Within r²SCAN, LaMn2Al9 [No. 191] is found to have a mean Bader basin volume (La) of 25.5 Å³, a mean Bader basin volume (Mn) of 33.0 Å³ and a mean Bader basin volume (Al) of 13.7 Å³.

Within r²SCAN+U, Li8NpO6 [No. 148] is found to have a mean Bader basin volume (Li) of 3.0 Å³, a mean Bader basin volume (Np) of 16.3 Å³ and a mean Bader basin volume (O) of 17.4 Å³.

Within r²SCAN, MnAu4Zn7 [P-1] is found to have a mean Bader basin volume (Mn) of 12.8 Å³, a mean Bader basin volume (Au) of 20.3 Å³ and a mean Bader basin volume (Zn) of 12.8 Å³.

Within r²SCAN, CrO(SeO4) [No. 2] is found to have a mean Bader basin volume (Cr) of 6.9 Å³, a mean Bader basin volume (Se) of 8.1 Å³ and a mean Bader basin volume (O) of 14.0 Å³.

AuAlTe2 [No. 72] was studied in r²SCAN+rVV10, where its mean Bader basin volume (Au) equals 28.7 Å³, its mean Bader basin volume (Al) equals 8.3 Å³ and its mean Bader basin volume (Te) equals 40.0 Å³.

Sn2Sb2Se5 [No. 164] was studied in r²SCAN+rVV10, where its mean Bader basin volume (Sn) equals 22.9 Å³, its mean Bader basin volume (Sb) equals 23.2 Å³ and its mean Bader basin volume (Se) equals 30.2 Å³.

CaPdAgZn [R3m] was studied in r²SCAN, where its mean Bader basin volume (Ca) equals 14.7 Å³, its mean Bader basin volume (Pd) equals 25.4 Å³, its mean Bader basin volume (Ag) equals 24.9 Å³ and its mean Bader basin volume (Zn) equals 17.6 Å³.

Within r²SCAN, Y(SH)S [P21/m] is found to have a mean Bader basin volume (Y) of 14.7 Å³, a mean Bader basin volume (H) of 5.8 Å³ and a mean Bader basin volume (S) of 28.1 Å³.

Within r²SCAN, VCoRuZn [No. 216] is found to have a mean Bader basin volume (V) of 9.4 Å³, a mean Bader basin volume (Co) of 12.5 Å³, a mean Bader basin volume (Ru) of 16.9 Å³ and a mean Bader basin volume (Zn) of 10.8 Å³.

VSe2F5 [No. 2] was studied in r²SCAN+U+rVV10, where its mean Bader basin volume (V) equals 6.3 Å³, its mean Bader basin volume (Se) equals 25.1 Å³ and its mean Bader basin volume (F) equals 13.9 Å³.

Within r²SCAN+rVV10, C6H8FNO2 [P41] is found to have a mean Bader basin volume (C) of 7.2 Å³, a mean Bader basin volume (H) of 5.7 Å³, a mean Bader basin volume (O) of 13.7 Å³, a mean Bader basin volume (N) of 14.9 Å³ and a mean Bader basin volume (F) of 13.7 Å³.

LaPt4Si [Cmcm] was studied in r²SCAN, where its mean Bader basin volume (La) equals 18.4 Å³, its mean Bader basin volume (Pt) equals 19.8 Å³ and its mean Bader basin volume (Si) equals 8.4 Å³.

TiTaFe2Ir2Al2 [No. 115] was studied in r²SCAN, where its mean Bader basin volume (Ti) equals 8.9 Å³, its mean Bader basin volume (Ta) equals 12.5 Å³, its mean Bader basin volume (Fe) equals 13.9 Å³, its mean Bader basin volume (Ir) equals 24.9 Å³ and its mean Bader basin volume (Al) equals 5.6 Å³.

Within r²SCAN, Rh7Pd [No. 225] is found to have a mean Bader basin volume (Rh) of 13.9 Å³ and a mean Bader basin volume (Pd) of 13.7 Å³.

Ni2IrCu [No. 65] was studied in r²SCAN, where its mean Bader basin volume (Ni) equals 10.4 Å³, its mean Bader basin volume (Ir) equals 15.9 Å³ and its mean Bader basin volume (Cu) equals 10.6 Å³.

Within r²SCAN+rVV10, Ba5LaS6 [No. 12] is found to have a mean Bader basin volume (Ba) of 27.7 Å³, a mean Bader basin volume (La) of 22.8 Å³ and a mean Bader basin volume (S) of 35.1 Å³.

Within r²SCAN, Sc4Rh3Pt [No. 166] is found to have a mean Bader basin volume (Sc) of 10.1 Å³, a mean Bader basin volume (Rh) of 22.9 Å³ and a mean Bader basin volume (Pt) of 25.6 Å³.

Within r²SCAN, Sr2Ag3In [No. 8] is found to have a mean Bader basin volume (Sr) of 20.9 Å³, a mean Bader basin volume (Ag) of 29.0 Å³ and a mean Bader basin volume (In) of 30.7 Å³.

Within r²SCAN+U+rVV10, FeAl2Br8 [No. 12] is found to have a mean Bader basin volume (Fe) of 12.0 Å³, a mean Bader basin volume (Al) of 5.3 Å³ and a mean Bader basin volume (Br) of 38.3 Å³.

Within r²SCAN, Na3MoO3F3 [No. 146] is found to have a mean Bader basin volume (Na) of 8.3 Å³, a mean Bader basin volume (Mo) of 9.0 Å³, a mean Bader basin volume (O) of 17.0 Å³ and a mean Bader basin volume (F) of 15.4 Å³.

Ag2CdSiTe3Se [Cm] was studied in r²SCAN+rVV10, where its mean Bader basin volume (Ag) equals 24.4 Å³, its mean Bader basin volume (Cd) equals 24.3 Å³, its mean Bader basin volume (Si) equals 14.7 Å³, its mean Bader basin volume (Te) equals 38.6 Å³ and its mean Bader basin volume (Se) equals 31.9 Å³.

Within r²SCAN, V12RuGa3 [No. 47] is found to have a mean Bader basin volume (V) of 11.9 Å³, a mean Bader basin volume (Ru) of 20.4 Å³ and a mean Bader basin volume (Ga) of 17.1 Å³.

Within r²SCAN, HfTaCAs [P-6m2] is found to have a mean Bader basin volume (Hf) of 12.2 Å³, a mean Bader basin volume (Ta) of 12.9 Å³, a mean Bader basin volume (C) of 13.2 Å³ and a mean Bader basin volume (As) of 21.2 Å³.

Na4In3RuO8 [R-3m] was studied in r²SCAN, where its mean Bader basin volume (Na) equals 7.9 Å³, its mean Bader basin volume (In) equals 11.8 Å³, its mean Bader basin volume (Ru) equals 12.8 Å³ and its mean Bader basin volume (O) equals 14.1 Å³.

Hf4Co3Rh [No. 166] was studied in r²SCAN, where its mean Bader basin volume (Hf) equals 13.9 Å³, its mean Bader basin volume (Co) equals 17.4 Å³ and its mean Bader basin volume (Rh) equals 22.5 Å³.

ordered RhSn0.5Ge0.5 [No. 14] was studied in r²SCAN, where its mean Bader basin volume (Rh) equals 17.7 Å³, its mean Bader basin volume (Sn) equals 18.1 Å³ and its mean Bader basin volume (Ge) equals 13.8 Å³.

BaIn2Ge [Cmcm] was studied in r²SCAN, where its mean Bader basin volume (Ba) equals 30.3 Å³, its mean Bader basin volume (In) equals 30.9 Å³ and its mean Bader basin volume (Ge) equals 28.6 Å³.

Ir4Zn2InSn [No. 123] was studied in r²SCAN, where its mean Bader basin volume (Ir) equals 18.8 Å³, its mean Bader basin volume (Zn) equals 10.2 Å³, its mean Bader basin volume (In) equals 12.8 Å³ and its mean Bader basin volume (Sn) equals 13.1 Å³.

Within r²SCAN, KLiSO4 [No. 33] is found to have a mean Bader basin volume (K) of 19.9 Å³, a mean Bader basin volume (Li) of 3.0 Å³, a mean Bader basin volume (S) of 3.5 Å³ and a mean Bader basin volume (O) of 17.1 Å³.

Within r²SCAN, ScHf2P [No. 63] is found to have a mean Bader basin volume (Sc) of 12.5 Å³, a mean Bader basin volume (Hf) of 21.5 Å³ and a mean Bader basin volume (P) of 22.7 Å³.

ZnSnF6 [No. 163] was studied in r²SCAN, where its mean Bader basin volume (Zn) equals 8.5 Å³, its mean Bader basin volume (Sn) equals 9.2 Å³ and its mean Bader basin volume (F) equals 14.2 Å³.

Y8C3Se3S [No. 166] was studied in r²SCAN, where its mean Bader basin volume (Y) equals 16.5 Å³, its mean Bader basin volume (C) equals 23.7 Å³, its mean Bader basin volume (Se) equals 31.0 Å³ and its mean Bader basin volume (S) equals 25.6 Å³.